First-principles data

An O atom (bonded to 2 Si at 1.62 to 1.63 Å with an angle of 147°; 2.3 Å from the defect's centre; 4.5 Å into the amorphous SiO2 from the interface) at an O vacancy (charge 0; 5.6 Å into the amorphous SiO2 from the interface) in a stack of SiO2/strained-Si0.75Ge0.25(001) (in-plane lattice constant of Si) was studied in r2SCAN ΔSCF on HSE06 geometries (remark: atoms' shifts narrowly missed their lab check; one small model of the interface; the alloy is an ordered stand-in), where its ΔEB(O 1s) relative to the same atom in the defect-free system equals -0.09 eV.